formula	system	functional	remark	result
the gas-phase dissociative electron attachment e⁻ + Te(NHMe)(NEtMe) → Te(NHMe)⁻ + NEtMe	-	B2GP-PLYP-D3(BJ)//ωB97X-D3(BJ)	not checked against measurements	thermochemical threshold energy at 0 K 0.29 eV
SiO2/Si0.75Ge0.25(110) strained to Si	Si atom (bonded to 3 O at 1.60 to 1.64 Å and 1 Si at 2.42 Å; 1.2 Å from the defect's centre; 1.8 Å into the amorphous SiO2 from the interface) at an O vacancy (charge 0; 0.6 Å into the amorphous SiO2 from the interface) in a stack	PBEsol ΔSCF on HSE06 geometries	atoms' shifts narrowly missed their lab check; one small model of the interface; the frozen core made Si's shifts 12% too large in test molecules; includes this model's interface dipole	core-level Si 2p binding-energy shift (relative to the mean line inside the Si0.75Ge0.25 without the defect) 2.35 eV; initial-state part of the Si 2p shift (relative to the mean line inside the Si0.75Ge0.25 without the defect) 1.09 eV; final-state (screening) part of the Si 2p shift (relative to the mean line inside the Si0.75Ge0.25 without the defect) 1.26 eV
rearranged form of fluorinated α-Al2O3(1-102), with terminal F and bridging F, after replacing 3.3 O per nm² by 2 F each	1.22 nm² cell	r2SCAN+rVV10	a rebuilt layer, which a real surface needn't reach	shift of the vacuum level from the unmodified surface (against the potential deep in the slab) 0.48 eV
restructured C54 TiSi2(001) with 5.1 I nm⁻² adsorbed on the initially bare surface	1.57 nm² cell	r2SCAN+rVV10	a rebuilt layer, which a real surface needn't reach	number of broken back bonds in the cell 15